DFT results

- Zr2TiRe8Al in #156: GGA-PBEsol mean atomic volume 16.4 Å^3/atom